Simulation summary

Calculations on thallium arsenic selenide (Tl₃AsSe₃) in R3m (-1% (101̄0) biaxial strain) with HSE06@PBE yield a computed smallest direct gap of 1.408 eV. In experiments on unstrained Tl3AsSe3 (R3m), the band gap is 1.3 eV.

Calculations on Sr2ZrHfO6 in I4/m (+3% biaxial strain in the (110) plane) with PET-OMat-S (machine-learned potential) yield an energy difference ΔE with respect to the unstrained lattice of 25.77 meV atom⁻¹ and an average in-plane stress (tensile positive) of 9.281 GPa.

With GGA-PBEsol, we obtain for BeTiCTe in R3m (remark: doubtful: it includes the strain energy of another functional's geometry) a formation energy of 0.30 eV atom⁻¹.

With r²SCAN, we obtain for ZnCu₂Ni in P4/mmm (+3% [001] uniaxial strain, lateral dimensions fixed) a density of states within about 0.2 eV of the Fermi energy of 0.283 states/eV per atom, an energy difference ΔE with respect to the unstrained lattice of 6.934 meV atom⁻¹ and a uniaxial stress (tension positive) of 6.212 GPa.

With r²SCAN, we obtain for AlGaAs₂ in P1 (P1 ordering) an atomic volume of 22.8 A^3/atom.

Calculations on a 2D sheet of SnTiHf₂S₈ (uniaxial ΔL/L0 = +1% along the in-plane direction orthogonal to a shortest lattice vector) with GGA-PBE yield a harmonic average of the effective mass of holes over crystal directions of 0.330 mₑ.

With PET-OMAD-S (machine-learned potential), we obtain for LiPd₃ in Pm3̄m a B0 of 145 GPa.

Calculations on NbPBr in P6̄m2 (same cell size and shape as NbPCl) with PBE+D3(BJ) yield a mean nearest-neighbour distance of 2.570 angstrom and a ⟨d⟩ from the Br site to its 3 NNs of 2.623 angstrom.

Calculations on WC-type NbN in P-6m2 with PET-OMAD-S (machine-learned potential) yield a C44 of 184.8 GPa.

With GGA-PBEsol, we obtain for tin nitride (Sn₃N₄) in P31c a calculated density of 5.786 g/cc, a mean nearest-neighbour distance of 2.030 angstrom, a lattice parameter a of 9.105 angstrom, a unit-cell edge length c of 6.590 angstrom and a ⟨d⟩ from the Sn site to its 4 NNs of 2.041 angstrom. In the lab, Sn3N4 (γ, spinel, Fd-3m) shows a density of 7.42 g/cm³.

Calculations on Zr₃Ti₂O₁₀ in R3̄m (at a pressure of 2 GPa) with MACE-MPA-0 (machine-learned potential) yield an atomic volume of 10.6 A^3/atom.

Calculations on In₂CdGeO₆ in P6̄m2 (at a pressure of 10 GPa) with PBE+D3(BJ) yield a density of states within about 0.2 eV of the Fermi energy of 0.085 states/eV per atom.